{"formula": "rhombohedral Ni3Cu", "sg": "R-3m", "xc": "optB88-vdW", "mean density of states in a window of roughly ±0.4 eV centred on EF [states/eV per atom]": 1.318, "degree of spin polarisation around EF [%]": -50.90, "maximum site-projected spin moment [μ_B]": 0.599}
{"formula": "BaCa3S4", "sg": "Cmmm", "xc": "r2SCAN meta-GGA", "ρ [g/cc]": 3.124, "mean nearest-neighbour distance [Å]": 2.893, "lattice parameter a [Å]": 8.360, "cell parameter along the b axis [Å]": 11.79, "unit-cell edge length c [Å]": 4.160, "average bond length from Ca to its 6 closest atoms [Å]": 2.913}
{"formula": "trigonal Ba3FeBi2O9", "sg": "P-3m1", "case": "at 6 GPa", "xc": "PBEsol+SOC", "magnetic moment [μ_B/atom]": 0.3}
{"formula": "trigonal ordered W1.5Mo0.5AlC", "sg": "P3m1", "case": "on the lattice of Nb3MoAl2C2", "xc": "r2SCAN meta-GGA", "theoretical energy band gap [eV]": 0.0}